Simulation summary

1. diamond (C), substitutional beryllium atom paired with a substitutional oxygen atom, spin state with total moment 1 μB for defect charge +1 and 0 μB for defect charge 0: DFT (r2SCAN) (remark: this method missed its lab check) (+/0) level relative to the valence band maximum 0.09 eV, donor ionization energy (+/0) 4.27 eV
2. NH2 adsorbed on AlN(10-10), with one NH2 on each top Al and one H on each top N, coverage 1.08 per nm², intact: RPBE-D3//r2SCAN+rVV10 (remark: not checked against measurements) binding energy to the surface (negative if bound) -0.42 eV
3. reaction Rh(CH2CHCHCH2)Cp(g) + 9 HCOOH(g) → Rh(s) + 18 CO(g) + 29/2 H2(g): rev-vdW-DF2 (remark: this method missed its lab check, putting depositions too far uphill) E_elec(products) − E_elec(reactants) 20.92 eV, free energy of reaction, ΔGr, at 200 °C and a partial pressure of 1 bar for each gas 2.30 eV, free energy of reaction, ΔGr, at 300 °C and a partial pressure of 1 bar for each gas -0.80 eV, free energy of reaction, ΔGr, at 400 °C and a partial pressure of 1 bar for each gas -3.92 eV
4. OH-terminated m-ZrO2(-111) (4.5 bridging OH nm⁻²), surface Zr atom (bonded to 6 O, and to C of the adsorbate; 1.8 Å below the adsorbate-free surface's top heavy atom) beside intact adsorbed AlEt3, at a coverage of 0.75/nm²: r2SCAN on r2SCAN+rVV10 geometries (remark: a bond of the surface opens) ground-state Bader charge of Zr 2.62 e